Calculated properties

crystal; symmetry; method; result
Li3Nd2HoS6; C2/m; r2SCAN meta-GGA; "density of states effective mass for electrons 1.2 m₀; CB effective density of states at room temperature 3.2e+19 cm^-3; splitting between the lowest and second-lowest conduction bands 0.52 eV; mh* 0.97 m₀; valence-band density-of-states effective mass 2.2 m₀; effective density of states in the valence band at room temperature 8.3e+19 cm^-3"
RbPaAs2; R-3m; r²SCAN+rVV10; "density of states effective mass for electrons 13 m₀; CB effective density of states at room temperature 1.2e+21 cm^-3; splitting between the lowest and second-lowest conduction bands 0.11 eV; mh* 1.7 m₀; valence-band density-of-states effective mass 10 m₀; effective density of states in the valence band at room temperature 7.9e+20 cm^-3"
CsY(SeO3)Cl2; P21/c; r²SCAN+rVV10; "density of states effective mass for electrons 8.5 m₀; CB effective density of states at room temperature 6.2e+20 cm^-3; splitting between the lowest and second-lowest conduction bands 0.00 eV; mh* 11 m₀; valence-band density-of-states effective mass 13 m₀; effective density of states in the valence band at room temperature 1.2e+21 cm^-3"
NaLi3Pa4O12; Im-3; r2SCAN meta-GGA; "density of states effective mass for electrons 3.6 m₀; CB effective density of states at room temperature 1.7e+20 cm^-3; splitting between the lowest and second-lowest conduction bands 0.24 eV; mh* 3.6 m₀; valence-band density-of-states effective mass 8.3 m₀; effective density of states in the valence band at room temperature 6.1e+20 cm^-3"
C20H14OS; P2_1/m; r²SCAN+rVV10; "density of states effective mass for electrons 7.4 m₀; CB effective density of states at room temperature 5.1e+20 cm^-3; splitting between the lowest and second-lowest conduction bands 0.08 eV; mh* 3.7 m₀; valence-band density-of-states effective mass 3.1 m₀; effective density of states in the valence band at room temperature 1.3e+20 cm^-3"
Nd3InS6; Pnnm; r2SCAN meta-GGA; "density of states effective mass for electrons 0.64 m₀; CB effective density of states at room temperature 1.3e+19 cm^-3; splitting between the lowest and second-lowest conduction bands 0.00 eV; mh* 1.6 m₀; valence-band density-of-states effective mass 4.2 m₀; effective density of states in the valence band at room temperature 2.2e+20 cm^-3"
Fr2TlGdF6; Fm-3m; r2SCAN meta-GGA; "density of states effective mass for electrons 28 m₀; CB effective density of states at room temperature 3.8e+21 cm^-3; energy of the next same-spin conduction band above the lowest conduction band 0.05 eV; spin splitting between the conduction band edges 0.09 eV; mh* 1.0 m₀; valence-band density-of-states effective mass 1.5 m₀"
ScMnAsO; P4/nmm; r2SCAN meta-GGA; "density of states effective mass for electrons 4.3 m₀; CB effective density of states at room temperature 2.2e+20 cm^-3; energy of the next same-spin conduction band above the lowest conduction band 0.00 eV; mh* 0.73 m₀; valence-band density-of-states effective mass 3.6 m₀; effective density of states in the valence band at room temperature 1.7e+20 cm^-3"
CrN2; P-6m2; r2SCAN meta-GGA; "density of states effective mass for electrons 1.8 m₀; CB effective density of states at room temperature 6.3e+19 cm^-3; splitting between the lowest and second-lowest conduction bands 1.46 eV; mh* 0.65 m₀; valence-band density-of-states effective mass 1.0 m₀; effective density of states in the valence band at room temperature 2.6e+19 cm^-3"
Rb2MgI2Cl2; I4/mmm; r²SCAN+rVV10; "density of states effective mass for electrons 0.44 m₀; CB effective density of states at room temperature 7.2e+18 cm^-3; splitting between the lowest and second-lowest conduction bands 1.26 eV; mh* 2.2 m₀; valence-band density-of-states effective mass 3.3 m₀; effective density of states in the valence band at room temperature 1.5e+20 cm^-3"
CsNa2MoF6; P21/c; r²SCAN+U; "density of states effective mass for electrons 0.36 m₀; CB effective density of states at room temperature 5.5e+18 cm^-3; energy of the next same-spin conduction band above the lowest conduction band 1.05 eV; spin splitting between the conduction band edges 0.10 eV; mh* 41 m₀; valence-band density-of-states effective mass 15 m₀"
RbTmMgTe3; Cmcm; r²SCAN+rVV10; "density of states effective mass for electrons 0.62 m₀; CB effective density of states at room temperature 1.2e+19 cm^-3; splitting between the lowest and second-lowest conduction bands 0.24 eV; mh* 0.58 m₀; valence-band density-of-states effective mass 0.88 m₀; effective density of states in the valence band at room temperature 2.1e+19 cm^-3"
C17H18O4S; P21; r²SCAN+rVV10; "density of states effective mass for electrons 11 m₀; CB effective density of states at room temperature 8.9e+20 cm^-3; splitting between the lowest and second-lowest conduction bands 0.00 eV; mh* 16 m₀; valence-band density-of-states effective mass 13 m₀; effective density of states in the valence band at room temperature 1.1e+21 cm^-3"
InCrF6; R-3; r²SCAN+U; "density of states effective mass for electrons 2.5 m₀; CB effective density of states at room temperature 9.7e+19 cm^-3; energy of the next same-spin conduction band above the lowest conduction band 0.67 eV; spin splitting between the conduction band edges 0.75 eV; mh* 9.4 m₀; valence-band density-of-states effective mass 9.4 m₀"
K2AcBiTe4; P2/m; r²SCAN+rVV10; "density of states effective mass for electrons 0.47 m₀; CB effective density of states at room temperature 8.1e+18 cm^-3; splitting between the lowest and second-lowest conduction bands 0.83 eV; mh* 1.1 m₀; valence-band density-of-states effective mass 1.5 m₀; effective density of states in the valence band at room temperature 4.5e+19 cm^-3"
YAuOS; P222_1; r2SCAN meta-GGA; "density of states effective mass for electrons 1.7 m₀; CB effective density of states at room temperature 5.7e+19 cm^-3; splitting between the lowest and second-lowest conduction bands 0.08 eV; mh* 1.3 m₀; valence-band density-of-states effective mass 2.2 m₀; effective density of states in the valence band at room temperature 8.2e+19 cm^-3"